Calculated properties

r²SCAN gives Ti6C3O2 (C2/m) a modulus of elasticity in shear of 137 GPa and a Young's modulus of elasticity of 337 GPa.
r2SCAN+U predicts that CaCu2V2O8 (#2) has a modulus of elasticity in shear of 34 GPa and a Young's modulus of elasticity of 88 GPa.
r²SCAN predicts that Fe13Ir3 (#123) has a modulus of elasticity in shear of 93 GPa and a Young's modulus of elasticity of 242 GPa.
r²SCAN predicts that AuSb (#225) has a modulus of elasticity in shear of 24 GPa and a Young's modulus of elasticity of 65 GPa.
r2SCAN+rVV10 gives Sb4Te3 (#166) a modulus of elasticity in shear of 22 GPa and a Young's modulus of elasticity of 54 GPa.
r2SCAN+rVV10 gives Ca3GaAs3 (#62) a modulus of elasticity in shear of 34 GPa and a Young's modulus of elasticity of 84 GPa.
r2SCAN+U gives Pr2CuFeO6 (#14) a modulus of elasticity in shear of 79 GPa and a Young's modulus of elasticity of 206 GPa.
r²SCAN predicts that Zn2Sn2Sb3N (#5) has a modulus of elasticity in shear of 28.8 GPa and a Young's modulus of elasticity of 74 GPa.
r2SCAN+rVV10 predicts that θ-aluminum oxide (#12) has a modulus of elasticity in shear of 114 GPa and a Young's modulus of elasticity of 288 GPa. When Al2O3 (R-3c) is measured, the Young's modulus is 380 GPa (FP fiber). When Al2O3 (corundum, R-3c) is measured, the shear modulus is 158 GPa (ceramic, 99.9% pure, 1-6 um grains).
r²SCAN gives CsCl-type DyMg a modulus of elasticity in shear of 22 GPa and a Young's modulus of elasticity of 56 GPa.
GGA-PBEsol gives HfV2H4 (#88) a modulus of elasticity in shear of 71 GPa and a Young's modulus of elasticity of 189 GPa.
r2SCAN+rVV10 predicts that Tl2BaTe2 (R-3m) has a modulus of elasticity in shear of 14 GPa and a Young's modulus of elasticity of 35 GPa.
r²SCAN predicts that Y2FeIr3 (P63/mmc) has a modulus of elasticity in shear of 67 GPa and a Young's modulus of elasticity of 179 GPa.
r²SCAN predicts that Heusler Ni2TaGa has a modulus of elasticity in shear of 52 GPa and a Young's modulus of elasticity of 144 GPa.
r²SCAN gives Zr5CuBi3 (#193) a modulus of elasticity in shear of 63 GPa and a Young's modulus of elasticity of 159 GPa.
r²SCAN predicts that NdFeAl4 (#51) has a modulus of elasticity in shear of 64 GPa and a Young's modulus of elasticity of 155 GPa.
r2SCAN+U gives Gd2CuO4 (gadolinium cuprate) (#139) a modulus of elasticity in shear of 70 GPa and a Young's modulus of elasticity of 182 GPa.
r2SCAN+rVV10 predicts that Li2AuBi (#216) has a modulus of elasticity in shear of 16 GPa and a Young's modulus of elasticity of 43 GPa.
r²SCAN predicts that ScAsTe (#62) has a modulus of elasticity in shear of 47 GPa and a Young's modulus of elasticity of 117 GPa.
r2SCAN+U predicts that MgV4O8 (#44) has a modulus of elasticity in shear of 60 GPa and a Young's modulus of elasticity of 156 GPa.
r²SCAN predicts that Y3Ni6Al2 (#229) has a modulus of elasticity in shear of 56 GPa and a Young's modulus of elasticity of 144 GPa.
r2SCAN+U predicts that Hg2Mo2O7 (P2/c) has a modulus of elasticity in shear of 27 GPa and a Young's modulus of elasticity of 69 GPa.
r²SCAN predicts that KTlSiSe3 (#12) has a modulus of elasticity in shear of 5 GPa and a Young's modulus of elasticity of 15 GPa.
GGA-PBEsol predicts that CeCoSi3 (#107) has a modulus of elasticity in shear of 77.6 GPa and a Young's modulus of elasticity of 195 GPa.